Simulation summary

Crystal & Space group & Case & Method & Remark & Result & measured \\
\hline
Si3Ge (P-4m2) with B on 4.17% of the Si sites (1.5×10²¹ cm⁻³) & - & ordered alloy, periodic array of neutral dopants, site beside 4 Si, at the undoped r2SCAN lattice, site symmetry -42m, no spin-orbit coupling & HSE06 on r2SCAN geometries & this method missed its lab check; another form is close in energy, and other methods may prefer it & calculated bandgap shift upon doping, measured between the host-like band edges -0.143 eV & - \\
one oxygen atom introduced into the amorphous Ti₃₅Si₂₂N₄₃ structure & - & in one cell, at the highest saddle of the easiest endless path, with nearby atoms Si 1.84, Si 1.85, Ti 2.09 Å away & r²SCAN & a learned potential made the glass & atoms-in-molecules (AIM) net charge on the O atom -1.57 e; approx. partial volume V_O -0.6 Å³; change in the cell's magnetic moment on adding O -0.66 μB; max. host atom displacement (N moves most) 0.97 Å & - \\
Sn₃Pd & Cmce & crystal structure from r²SCAN, cell edges b, c, a in order of increasing length & LAK + Boltzmann transport with a constant mean free path & the same calculation in r2SCAN missed its lab check & ordinary low-field Hall coefficient R_H for B ∥ a at 295 K (negative for electrons) -5.30 ×10⁻¹⁰ m³/C; initial slope dρ_H/dB of the ordinary Hall resistivity for B ∥ b at 295 K (negative if electron-like) 3.08 ×10⁻¹⁰ m³/C; initial slope dρ_H/dB of the ordinary Hall resistivity at 295 K for B ∥ c (negative if electron-like) -2.52 ×10⁻¹⁰ m³/C; ordinary Hall coefficient R_0 in the weak-field limit at 295 K, averaged over directions (negative for electron-like carriers) -1.58 ×10⁻¹⁰ m³/C & - \\
hydrogen-terminated silicon (111) with one Si-H bond per top-layer atom & - & etch step (*Si)3Si• + NF3(g) → (*Si)3SiF + NF2(g) (the dangling bond taking F from NF3), A_cell = 1.15 nm² & HSE06-D3(BJ)//r2SCAN+rVV10 with a CCSD(T) cluster correction & this method missed its lab check on barriers; semilocal DFT tends to lower or remove radicals' barriers & ΔE‡ relative to the adsorbed reactants 0.36 eV; barrier height relative to the separated reactants 0.24 eV; reverse barrier height measured from the adsorbed product state 3.68 eV; overall reaction barrier, taken as the greatest climb from any state to a later one on the energy profile including desorption 0.36 eV & - \\
methylated a-SiO₂ (SiOCH model) with 2.8 Si-CH₃ and 1.4 OH per nm² & - & tricarbonyl(trimethylenemethane)ruthenium adsorbed on a full inhibitor layer of 1,3-dimethylimidazol-2-ylidene (bound by IMe + H* → C5H9N2*; 0.7 per nm²), in-plane cell area 1.45 nm² & transition-state theory on optB88-vdW//r2SCAN+rVV10 & not checked against measurements; one patch of a glass that a learned potential made; the slab may have a lower form; with estimated vibrations & log10 of the rate coefficient for molecular desorption in s⁻¹ at 150 °C 10.6; log10 of the rate coefficient for molecular desorption in s⁻¹ at 250 °C 12.0; log10 of the rate coefficient for molecular desorption in s⁻¹ at 350 °C 12.9 & - \\
SiH₃CH₃ adspecies on the Si termination of tetragonal MoSi₂(112) & - & - & detailed balance with unit sticking on optB88-vdW//rev-vdW-DF2 & the same calculation in rev-vdW-DF2 missed its lab check on binding energies & log10 of the desorption rate constant in s⁻¹ at 200 °C 11.1; log10 of the desorption rate constant in s⁻¹ at 300 °C 11.6; log10 of the desorption rate constant in s⁻¹ at 400 °C 12.0 & - \\
amorphous 4:1:1 indium-gallium-zinc oxide & - & In atom (neighbours O at 2.10, 2.11, 2.13, 2.16 and 2.19 Å; nearest metal Zn at 3.06 Å; 2.42 Å from the defect) at an O vacancy (charge +2; the missing O was bonded to 3 In and 1 Zn; nearest metals In at 2.4 Å, In at 2.6 Å, Zn at 2.6 Å, In at 2.7 Å and In at 3.3 Å) & r²SCAN & not checked against measurements; a learned potential made the glass; without the cell's charged background, about 0.2 eV higher per unit of positive charge; with the core hole its sign may differ & initial-state ΔBE(In 1s) vs. the In mean in the defect-free film 0.70 eV; initial-state In 1s core-level binding energy shift relative to the same atom in the defect-free structure 0.55 eV & - \\
bare Mo(110) surface & - & reaction Mo(NtBu)2(NMe2)2 → Mo(NtBu)(NMe2)2* + NtBu* (Mo(NtBu)2(NMe2)2 = bis(tert-butylimido)bis(dimethylamido)molybdenum), in-plane cell area 1.54 nm² & rev-vdW-DF2//r2SCAN+rVV10 & r2SCAN+rVV10 missed its lab check on barriers & transition-state energy relative to the adsorbed state 0.46 eV; TS energy relative to separated reactants -4.20 eV & - \\
gaseous VF⁻ & - & quartet, anion of: vanadium monofluoride & ωB97X-D3(BJ) & - & vibrational zero-point energy 0.035 eV; ω_harm 567 cm-1 & - \\
N(CH₃)₃ on the (111) surface of platinum & - & - & rev-vdW-DF2 & - & nearest-neighbour N_ads–Pt_surf distance 2.22 Å; d_C–N of the adsorbed species 1.49 Å & - \\
a-InGaZnO₄ (low density, 5.53 g/cc) & - & O atom (bonded to 1 In, 1 Ga and 2 Zn at 1.84 to 2.15 Å), sample 3, generated by quenching, no defect introduced & HSE06 on r2SCAN geometries & such values missed their lab check; a learned potential made the glass; the sign means little, as η is near 1 & nuclear quadrupole coupling constant C_Q of ¹⁷O 2.75 MHz & - \\
gaseous 2,4-dimethyl-1,3-pentadiene (Hdmpd) & - & C atom (bonded to 3 C; the higher in binding energy of 2 such), gas phase, single molecule & HSE06 ΔSCF on r2SCAN+rVV10 geometries & - & E_B(C 1s) (E_vac = 0, calibrated to one experimental line) 290.54 eV; XPS chemical shift of C 1s vs. C bonded to 4 H in CH₄(g) -0.30 eV & - \\
o-hafnia & Pca2₁ & Snᵢ, in the lowest-energy configuration along its migration path & HSE & depends on the cell's size; not checked against measurements & lowest eigenvalue of the elastic dipole tensor in charge state +4, with the Fermi level at the VBM (positive for lattice expansion) 28.2 eV; middle principal elastic dipole moment at charge +4, Fermi level at VBM (sign convention: positive expands the crystal) 37.6 eV; largest principal value of the elastic dipole tensor in charge state +4 with the Fermi level at the VBM (positive for lattice expansion) 60.8 eV & - \\
(2×2) phase of oxygen on Ru(0001) (0.25 monolayer, threefold hcp sites) after fluorine adsorption to a coverage of 7.9 atoms nm⁻² & - & 1.01 nm² slab cell & r2SCAN+rVV10 & - & mean Bader charge of added F bonded to 1 Ru -0.57 e; mean bonded F-Ru interatomic distance, added F attached to 1 Ru 1.893 Å & - \\
TiN & Fm-3m & under a constant hydrostatic pressure of 4 GPa & RPBE & - & unit-cell edge length a 4.251 Å & TiN (rock-salt (NaCl type), Fm-3m) at ambient pressure: a = 4.241 Å (298 K, X-ray diffraction) \\
gaseous C2H & - & name: ethynyl radical & ωB97M-V//ωB97X-D3(BJ) & - & C 2p character of the orbital vacated on vertical ionization 94 %; residual weight of the vertically ionized orbital after projecting out the occupied free-atom shells 6 %; root-mean-square orbital radius r_rms of the electron removed by vertical ionization 1.1 Å & - \\